interstitial O at the asymmetric 52.2° grain boundary (3 -4 0)/(2 -11 10) (Σ75) in bcc W, site ranked 2 of 117 from the most stable by a learned potential, 0.66 solute atoms per nm² by r²SCAN → minimum O-W internuclear distance 2.06 Å, Bader charge qB of the O impurity -1.28 e, Voronoi polyhedron volume of the O impurity 12.8 Å³